Formula & Symmetry & System & Method & Remark & Result \\
\hline
Ag2SiTe3 & Cc & - & DFT-r2SCAN & - & calculated min. direct gap 0.588 eV \\
Ge3SnS3Te & Amm2, orthorhombic & - & SCAN+rVV10 & doubtful: it includes the strain energy of another functional's geometry & heat of formation -0.2 eV per atom \\
PdIn2F5 & P4/mmm, tetragonal & (001) in-plane biaxial strain of +1% & DFT (LDA) & - & calculated bandgap 0.0 eV \\
SnS & P63/mmc, hexagonal & - & DFT (LDA) & doubtful: it includes the strain energy of another functional's geometry & total-energy difference E − E_Imm2 48.20 meV atom⁻¹ \\
Pb2AlTaO6 & P4/mmm, tetragonal & - & MS2 & - & mh* (harmonic average over directions) 0.453 m_e; median photon energy of the optical transitions 6.053 eV \\
CI4 & I-42m, tetragonal & - & HSE06+D3 & - & calculated bandgap 2.2 eV \\
CaNbO3 & Pm-3m, cubic & lattice fixed to that of CaVO3 & DFT-r2SCAN & - & nearest-neighbor distance averaged over all atoms 2.047 Å; average nearest-neighbor distance at the 6-coordinate Nb site 1.890 Å \\
Ta3W13 & Amm2, orthorhombic & +2% [010] uniaxial strain, lateral dimensions fixed & DFT-PBEsol & - & density of states within about 0.4 eV of the Fermi energy 0.411 states/eV per atom; strain energy per atom 8.913 meV atom⁻¹; uniaxial normal stress (compression negative) 8.977 GPa \\